Calculated properties

1. tetragonal PbBeMgGeP4 in I-4: LDA heat of formation -0.17 eV atom⁻¹
2. tetragonal Sn4PbS5 in I4: LDA (remark: doubtful: it includes the strain energy of another functional's geometry) heat of formation -0.54 eV atom⁻¹
3. tetragonal GaCo4Sc5 in P4/mmm: PBEsol heat of formation -0.42 eV atom⁻¹
4. Sc3Pd2Ga4 in P-6: LDA (remark: doubtful: it includes the strain energy of another functional's geometry) heat of formation -0.84 eV atom⁻¹
5. SrSn2Se3 in Pmc21: r2SCAN+SOC (remark: doubtful: it includes the strain energy of another functional's geometry) heat of formation -0.98 eV atom⁻¹
6. monoclinic Y6AsS5 in C2/m: PET-MAD-S 1.6 (machine-learned potential) heat of formation -2.24 eV atom⁻¹
7. orthorhombic Pd5Rh in Cmmm: PET-OMat-S (machine-learned potential) heat of formation 0.04 eV atom⁻¹
8. monoclinic Al4Mg2Sr3 in C2/m: optB88-vdW (remark: doubtful: it includes the strain energy of another functional's geometry) heat of formation -0.26 eV atom⁻¹
9. monoclinic Zn6S2SeTe3 in Cm: OFR2 heat of formation -0.63 eV atom⁻¹
10. Ba2GeO4 in I4/mmm: HSE06 heat of formation -2.39 eV atom⁻¹
11. SrCa2Zn2Ga2 in R-3m: HSE06 (remark: doubtful: it includes the strain energy of another functional's geometry) heat of formation -0.36 eV atom⁻¹
12. Bi3As5Te6 in Pm: SCAN+rVV10 heat of formation 0.01 eV atom⁻¹
13. orthorhombic GaAlRu in Fdd2: optB88-vdW (remark: doubtful: it includes the strain energy of another functional's geometry) heat of formation -0.53 eV atom⁻¹
14. monoclinic Nb4Ta2CN5 in C2/m: r2SCAN heat of formation -1.20 eV atom⁻¹
15. orthorhombic RhNbAs2 in Pnma: r2SCAN+SOC heat of formation -0.66 eV atom⁻¹
16. hexagonal AlAgY in P-62m: HSE06 (remark: doubtful: it includes the strain energy of another functional's geometry) heat of formation -0.46 eV atom⁻¹